Simulation summary

## α-SnSe (space group Pnma), +3.6% shear strain between [001] and [100]
HSE06@PBE results
remark: doubtful: the step to a band edge, which was taken from another method's bands, may not hold here
calculated smallest direct gap: 1.197 eV
experiment: unstrained SnSe (orthorhombic, Pnma): smallest direct gap 1.2 eV (300 K)